With PBEsol, we obtain for the Cl_O defect (next to 2 Nb) in Nb₂O₅ [#59] (x_Cl = 10%) a calculated largest gap near E_F of 1.779 eV and a calculated energy of the lowest unoccupied state relative to the highest occupied state of 0.000 eV. In the lab, undoped Nb2O5 (amorphous) shows a band gap of 3.4 eV.
Calculations on a 2D slab of Bi₄Sb₂Te₉ [#8] (2L) with r²SCAN+D4 (remark: doubtful) yield an ionization potential (IP) of 4.94 eV.
Calculations on the (10-10) surface of wurtzite InP [P63mc] (14.6 Å film) with SCAN yield an electron affinity χ of 4.25 eV. In the lab, InP (zinc blende, F-43m) shows an electron affinity of 4.38 eV (300 K).
Calculations on monoclinic KO₃Cl(010) surface [#11] (thickness t = 5.6 Å) with BLYP yield an electron affinity χ of 1.23 eV.